Calculated properties

We ran HSE06 on BiNbO₄ [No. 5] and found that its calculated band gap is 3.67 eV. Experimentally, BiNbO4 (phase not stated) has a band gap of 3.5 eV.
We ran HSE06 on TaNbO₄Br₂ [No. 11] and found that its calculated band gap is 2.46 eV.
We ran HSE06 on matlockite-type SrClF [No. 129] and found that its calculated band gap is 7.34 eV.
We ran HSE06 on SrBiO₂I [No. 63] and found that its calculated band gap is 3.91 eV.
We ran r2SCAN on Li₂ZnF₄ [No. 148] and found that its calculated band gap is 5.97 eV.
We ran HSE06 on NaSnN [No. 186] and found that its calculated band gap is 1.70 eV.
When TiPd3Cd2H [P4/mmm] is calculated with r2SCAN, the calculated band gap is 0.00 eV.
We ran HSE06 on Li₂O [No. 225] and found that its calculated band gap is 6.66 eV. Experiment gives it a band gap of 8.0 eV (single crystal).
When HfZrAu₂Ga₂ [No. 187] is calculated with r2SCAN, the calculated band gap is 0.00 eV.
When WSeBr₄ [No. 79] is calculated with HSE06, the calculated band gap is 2.07 eV.
We ran HSE06 on KGaSbH [No. 156] and found that its calculated band gap is 1.48 eV.
When Ba₂SrNbO₅(OH) [No. 8] is calculated with DD-r2SCANH with spin-orbit coupling, the calculated band gap is 6.13 eV.
We ran HSE06 on NaBaAs [No. 189] and found that its calculated band gap is 1.39 eV.
We ran r2SCAN on KScH3 [Pm-3m] and found that its calculated band gap is 0.00 eV.
We ran DD-r2SCANH with spin-orbit coupling on Li4Pb2Si3O12 [R-3c] and found that its calculated band gap is 4.72 eV.
We ran r2SCAN+rVV10 on 2H delafossite CuAlO₂ and found that its calculated band gap is 2.27 eV.
We ran HSE06 on Ag3VO4 [Pmn21] and found that its calculated band gap is 2.10 eV.
When Sr₄PtSe₃ [No. 221] is calculated with HSE06 with spin-orbit coupling, the calculated band gap is 2.92 eV.
We ran r2SCAN on NaSrHg₂Sn₂ [No. 187] and found that its calculated band gap is 0.00 eV.
We ran HSE06 on Li2BaSrSb2 [P63/mmc] and found that its calculated band gap is 1.17 eV.
When SrCaPd [No. 62] is calculated with r2SCAN, the calculated band gap is 0.00 eV.
We ran B3LYP on TaO(PO₄) [No. 9] and found that its calculated band gap is 5.61 eV.
We ran HSE06 on Ag₄P₂S₇ [No. 15] and found that its calculated band gap is 2.86 eV.
We ran G0W0 with spin-orbit coupling on Hg₃O₂Cl₂ [No. 14] and found that its calculated band gap is 1.33 eV.
We ran HSE06 on beta-SrCN₂ and found that its calculated band gap is 4.39 eV.
We ran r2SCAN+U on CsNi2CoO6 [P-31m] and found that its calculated band gap is 1.89 eV.
When half-Heusler NbIrSn is calculated with LDA, the calculated band gap is 0.59 eV.
We ran rev-vdW-DF2 on RbIBr2 [R-3m] and found that its calculated band gap is 1.53 eV.
When SnGeO₄ [No. 82] is calculated with HSE06, the calculated band gap is 4.70 eV.
When Co2ReN3 [P4/mmm] is calculated with r2SCAN, the calculated band gap is 0.00 eV.
We ran GW (G0W0@r2SCAN) on wurtzite SiC and found that its calculated band gap is 3.51 eV. In experiments on it, the band gap is 3.2 eV (2H).
When PbZnTe₂ [No. 156] is calculated with HSE06, the calculated band gap is 1.53 eV.